Computed values

A surface Ir atom (bonded to 9 Ir, and to C of the adsorbate; 0.1 Å above the adsorbate-free surface's top heavy atom) beside the adsorbed product of the step RuCp2 → Ru(C5H5)* + C5H5* on bare (111)-oriented iridium surface (coverage = 0.98/nm2) was studied in RPBE ΔSCF on r²SCAN+rVV10 geometries (remark: its lab check passed, but had no case like this; the product may have lower forms), where its core-level Ir 4f7/2 binding energy (from the Fermi level, calibrated to one measured line) equals 60.54 eV and its core-level Ir 4f7/2 binding-energy shift (relative to the substrate's own line) equals -0.27 eV.